First-principles data

formula & symmetry & case & method & result \\
\hline
LaYPt2 & #38 & - & GGA-PBEsol & electronic DOS in a window of about ±0.2 eV centered on the Fermi energy 0.655 states/eV per atom; average electron speed at the Fermi level 4.855 10⁵ m/s; Voigt–Reuss–Hill shear modulus 31.14 GPa; isotropic Young's modulus in the Voigt–Reuss–Hill (VRH) scheme 84.85 GPa; direction-averaged Drude plasma frequency 4.624 eV; ρ × λ (directional average) 12.96 10⁻¹⁶ Ω m² \\
VGa & #63 & +1.5% biaxial strain parallel to (001), zero out-of-plane strain & DFT-LDA & electronic DOS in a window of about ±0.2 eV centered on the Fermi energy 0.619 states/eV per atom; average electron speed at the Fermi level 2.646 10⁵ m/s; E_strain 6.839 meV per atom; ⟨σ∥⟩ (tension positive) 5.210 GPa \\
Y2Zn6Ga & #164 & - & GGA-PBEsol & electronic DOS in a window of about ±0.2 eV centered on the Fermi energy 0.571 states/eV per atom \\
ZrRuPdGa & I-4m2 & - & HSE & electronic DOS in a window of about ±0.2 eV centered on the Fermi energy 0.229 states/eV per atom; average electron speed at the Fermi level 7.894 10⁵ m/s; Voigt–Reuss–Hill shear modulus 70.64 GPa; isotropic Young's modulus in the Voigt–Reuss–Hill (VRH) scheme 188.2 GPa; c11 241.0 GPa; c12 159.2 GPa \\
Cu2ZrP2 & #164 & uniaxial strain ε = +4.5% along [0001] & HSE & electronic DOS in a window of about ±0.2 eV centered on the Fermi energy 0.106 states/eV per atom; E_strain 17.93 meV per atom; uniaxial stress (tension positive) 7.972 GPa \\
BaAuO2 & #194 & +2.25% shear, axes [0001] and [11-20] & r²SCAN & electronic DOS in a window of about ±0.2 eV centered on the Fermi energy 1.556 states/eV per atom; E_strain 0.199 meV per atom; shear stress σs 0.119 GPa \\
MgZrIn6 & #123 & - & DFT-LDA & electronic DOS in a window of about ±0.2 eV centered on the Fermi energy 0.472 states/eV per atom \\
V2CSe2 & R-3m & on the lattice of Nb2CSe2 & HSE12s & electronic DOS in a window of about ±0.2 eV centered on the Fermi energy 0.364 states/eV per atom \\
LaPd & #63 & - & AM05 & electronic DOS in a window of about ±0.2 eV centered on the Fermi energy 0.753 states/eV per atom; average electron speed at the Fermi level 4.911 10⁵ m/s \\
ZrNi2Zn3 & P6/mmm & - & DFT-LDA & electronic DOS in a window of about ±0.2 eV centered on the Fermi energy 0.676 states/eV per atom \\
Pt2Ag2Zn & #139 & - & WC & electronic DOS in a window of about ±0.2 eV centered on the Fermi energy 0.304 states/eV per atom \\
CoPdNi2In & P3m1 & - & mBEEF & electronic DOS in a window of about ±0.2 eV centered on the Fermi energy 0.738 states/eV per atom; spin polarization P close to the Fermi level -53.49 %; largest local spin magnetic moment μ_spin 2.038 μB \\